SnGeSi₂O₈ in C2, #5 by PBEsol → conduction-band effective mass 0.58 mₑ
MgZn₅O₆ (magnesium zinc oxide) in P3m1, #156, using the CdZn₅O₆ cell parameters by PBE → conduction-band effective mass 0.16 mₑ
GeSiO₄ in P2₁, #4, -2.4% equibiaxial strain in (100) by TPSS → conduction-band effective mass 0.59 mₑ
Sr₃Ga₂O₅Cl₂ in I4/mmm, #139, using the Ca₃Ga₂O₅Cl₂ cell parameters by LDA → conduction-band effective mass 0.53 mₑ
Li2GaAlO4 in C2/m, -1.5% biaxial strain in the (010) plane by PBEsol → conduction-band effective mass 0.48 mₑ
tetragonal germanium oxide, uniaxial strain ε = -1.6% along [100] by PBE → conduction-band effective mass 0.21 mₑ
w-boron nitride in P6₃mc, #186, uniaxial strain ε = -3% along [0001] by non-SCC DFTB (tight binding) → conduction-band effective mass 0.67 mₑ
BeZnSeTe in P3m1, #156, +1.5% equibiaxial strain in (0001) by PBEsol → conduction-band effective mass 0.23 mₑ